Simulation summary

subsurface Cl interstitial at the Si-terminated TaSi2(10-12) surface, Cl: 1.0 at./nm², strongest-binding site 2.15–4.3 Å deep
functional: BEEF-vdW on rescaled rev-vdW-DF2 geometries
remark: the same calculation in rev-vdW-DF2 missed its lab check on pure metals; metastable, as a structure with a displaced host atom lies over 1 eV lower; reference state: a host atom moved far off its site
E_rel with respect to Cl_ads: 8.41 eV